Calculated properties

MeSH adsorbed on bare Ru(0001), coverage 0.99 per nm², intact by r²SCAN+rVV10 (remark: at best metastable, as a reacted form is lower in r2SCAN+rVV10) → E_def,surf 0.12 eV, adsorbate distortion energy 0.02 eV, ΔE_int of the deformed adsorbate and slab -1.94 eV, non-local dispersion part of the adsorption energy -0.36 eV, ΔZPE of adsorption 0.05 eV, highest normal-mode wavenumber of the adsorbate in the harmonic approximation 3142 cm⁻¹
C2H6/Si(100)-p(2×2), clean surface with buckled dimers, not dissociated, surface concentration 0.85E14 cm-2 by r²SCAN+rVV10 → E_def,surf 0.00 eV, adsorbate distortion energy 0.00 eV, ΔE_int of the deformed adsorbate and slab -0.27 eV, non-local dispersion part of the adsorption energy -0.17 eV
HNMe2 adsorbed on fluorinated α-Al2O3(0001), with 15.3 bridging F per nm², coverage 0.73 per nm², intact by r²SCAN+rVV10 → E_def,surf 0.00 eV, adsorbate distortion energy 0.00 eV, ΔE_int of the deformed adsorbate and slab -0.27 eV, non-local dispersion part of the adsorption energy -0.19 eV
adsorbed NbCl5 on bare Co(0001), not dissociated, surface concentration 1.19E14 cm-2 by r²SCAN+rVV10 → E_def,surf 0.25 eV, adsorbate distortion energy 2.95 eV, ΔE_int of the deformed adsorbate and slab -6.83 eV, non-local dispersion part of the adsorption energy -0.91 eV, ΔZPE of adsorption -0.01 eV, highest normal-mode wavenumber of the adsorbate in the harmonic approximation 364 cm⁻¹
TiN(111) with 1 ML O on the next N sites, H on 1/3 of the O, and adsorbed HCl, not dissociated, surface concentration 1.08E14 cm-2 by r²SCAN+rVV10 (remark: an idealized termination) → E_def,surf 0.08 eV, adsorbate distortion energy 0.19 eV, ΔE_int of the deformed adsorbate and slab -0.85 eV, non-local dispersion part of the adsorption energy -0.13 eV, ΔZPE of adsorption 0.03 eV, highest normal-mode wavenumber of the adsorbate in the harmonic approximation 1472 cm⁻¹
O2 on the bare InP(110) surface, not dissociated, surface concentration 0.68E14 cm-2 by r²SCAN+rVV10 (remark: a bond of the surface opens) → E_def,surf 1.81 eV, adsorbate distortion energy 2.25 eV, ΔE_int of the deformed adsorbate and slab -5.21 eV, non-local dispersion part of the adsorption energy -0.10 eV, ΔZPE of adsorption 0.03 eV, highest normal-mode wavenumber of the adsorbate in the harmonic approximation 723 cm⁻¹
CoCp2 adsorbed on a free monolayer of MoS2, with one top S in 16 missing, not dissociated, surface concentration 0.72E14 cm-2 by r²SCAN+rVV10 (remark: the gap nearly closes, so it's sensitive to the cell and method) → E_def,surf 0.07 eV, adsorbate distortion energy 0.22 eV, ΔE_int of the deformed adsorbate and slab -1.50 eV, non-local dispersion part of the adsorption energy -0.51 eV
tricarbonyl(2,3-dimethylbutadiene)ruthenium adsorbed on W(110), with half a layer of O in threefold hollows (2×1), not dissociated, surface concentration 0.88E14 cm-2 by r²SCAN+rVV10 (remark: at best metastable, as a reacted form is lower in r2SCAN+rVV10) → E_def,surf 0.64 eV, adsorbate distortion energy 4.21 eV, ΔE_int of the deformed adsorbate and slab -6.66 eV, non-local dispersion part of the adsorption energy -1.16 eV
CoCp(CO)2 adsorbed on bare Mo(110), not dissociated, surface concentration 0.89E14 cm-2 by r²SCAN+rVV10 → E_def,surf 0.55 eV, adsorbate distortion energy 4.54 eV, ΔE_int of the deformed adsorbate and slab -9.62 eV, non-local dispersion part of the adsorption energy -0.86 eV
BF3 on the (101) surface of α-cristobalite SiO2 carrying 4.9 Si–CH3 groups per nm², not dissociated, surface concentration 0.61E14 cm-2 by r²SCAN+rVV10 → E_def,surf 0.11 eV, adsorbate distortion energy 0.04 eV, ΔE_int of the deformed adsorbate and slab -0.43 eV, non-local dispersion part of the adsorption energy -0.19 eV, ΔZPE of adsorption 0.02 eV, highest normal-mode wavenumber of the adsorbate in the harmonic approximation 1442 cm⁻¹
H2S on AlN(10-10) with full NH2 coverage of the top Al atoms and full H coverage of the top N atoms (one per atom), not dissociated, surface concentration 1.08E14 cm-2 by r²SCAN+rVV10 (remark: at best metastable, as a reacted form is lower in r2SCAN+rVV10) → E_def,surf 0.03 eV, adsorbate distortion energy 0.01 eV, ΔE_int of the deformed adsorbate and slab -0.40 eV, non-local dispersion part of the adsorption energy -0.13 eV, ΔZPE of adsorption 0.05 eV, highest normal-mode wavenumber of the adsorbate in the harmonic approximation 2675 cm⁻¹
GaMe3 adsorbed on hydroxylated rutile SnO2(110), with 4.7 terminal OH and 4.7 bridging OH per nm², coverage 0.78 per nm², intact by r²SCAN+rVV10 → E_def,surf 0.18 eV, adsorbate distortion energy 0.18 eV, ΔE_int of the deformed adsorbate and slab -1.23 eV, non-local dispersion part of the adsorption energy -0.34 eV
SiMe3(NHSiMe3) adsorbed on bare θ-TaN(0001), ending in Ta, not dissociated, surface concentration 1.12E14 cm-2 by r²SCAN+rVV10 (remark: the surface is metastable, as it has a lower form; at best metastable, as a reacted form is lower in r2SCAN+rVV10) → E_def,surf 0.27 eV, adsorbate distortion energy 0.60 eV, ΔE_int of the deformed adsorbate and slab -1.84 eV, non-local dispersion part of the adsorption energy -0.92 eV
ZnEt2 adsorbed on bare MgO(100), coverage 0.71 per nm², intact by r²SCAN+rVV10 → E_def,surf 0.12 eV, adsorbate distortion energy 0.39 eV, ΔE_int of the deformed adsorbate and slab -1.45 eV, non-local dispersion part of the adsorption energy -0.38 eV
H2O adsorbed on bare Re(0001), coverage 0.95 per nm², intact by r²SCAN+rVV10 → E_def,surf 0.04 eV, adsorbate distortion energy 0.01 eV, ΔE_int of the deformed adsorbate and slab -0.76 eV, non-local dispersion part of the adsorption energy -0.16 eV, ΔZPE of adsorption 0.08 eV, highest normal-mode wavenumber of the adsorbate in the harmonic approximation 3760 cm⁻¹
SiCl4 on C(111):H (diamond, one H per topmost C), not dissociated, surface concentration 1.14E14 cm-2 by r²SCAN+rVV10 → E_def,surf 0.00 eV, adsorbate distortion energy 0.00 eV, ΔE_int of the deformed adsorbate and slab -0.35 eV, non-local dispersion part of the adsorption energy -0.29 eV, ΔZPE of adsorption 0.01 eV, highest normal-mode wavenumber of the adsorbate in the harmonic approximation 618 cm⁻¹